{"formula": "In-As bond breaking by H2O in the water-solvated InCl₂(H₂O)-AsH₂ cluster model of InAs", "case": "hydrolysis in pure water, 3 additional explicit water molecules", "xc": "ωB97M-V/C-PCM//B3LYP-D4", "remark": "this method missed its lab check; the metal has fewer neighbors than in many solids, so may react far more easily than its film; the metal may hold too few waters; ωB97M-V's barriers on metals are below measured ones", "Gibbs energy of activation at 25 °C taken as the largest increase from the reactants or any preceding minimum [kJ mol⁻¹]": 99.7, "log10 k (Eyring, per bond, k in s⁻¹, 25 °C, pure water)": -4.7}
{"formula": "aqueous cleavage of the Si-O bond of Si(OH)3-OAl(OH)3⁻ (a cluster model of a silicate of Al) by water (helped by H3PO4)", "case": "associative pathway, 3 additional explicit waters, etchant concentration 1 mol/L", "xc": "ωB97M-V/C-PCM//B3LYP-D4", "remark": "this method missed its lab check; the metal has fewer neighbors than in many solids, so may react far more easily than its film; the metal may hold too few waters; forms with a further bridge, which can be much lower, were left out", "Gibbs energy of activation at 25 °C taken as the largest increase from the reactants or any preceding minimum [kJ mol⁻¹]": 69.1, "log₁₀(k_TST/s⁻¹) per bond (25 °C, [etchant] = 1 M)": 0.7}
{"formula": "aqueous-phase Si–C scission by HF₂⁻ in the Si(OH)₃-CH₂SiH₃ cluster model of SiC or SiCO", "case": "associative pathway, 3 additional explicit waters, etchant concentration 1 mol/L", "xc": "r²SCAN-D4/SMD//B3LYP-D4", "remark": "this method missed its lab check", "Gibbs energy of activation at 25 °C taken as the largest increase from the reactants or any preceding minimum [kJ mol⁻¹]": 128.6, "log₁₀(k_TST/s⁻¹) per bond (25 °C, [etchant] = 1 M)": -9.7}
{"formula": "reaction of the silicon oxynitride model cluster Si(NH₂)(OH)₂-OSiH₃ with HF and H₃O⁺ in water to break the Si–O bond", "case": "associative reaction path, 1 M etchant as a preformed complex, 3 added explicit waters", "xc": "r²SCAN-D4/SMD//B3LYP-D4", "remark": "this method missed its lab check; probably overstates the barrier, as another protonated group would leave first", "Gibbs energy of activation at 25 °C taken as the largest increase from the reactants or any preceding minimum [kJ mol⁻¹]": 50.7, "base-10 logarithm of the per-bond Eyring rate in s⁻¹ at 25 °C and a pre-associated etchant concentration of 1 mol L⁻¹": 3.9}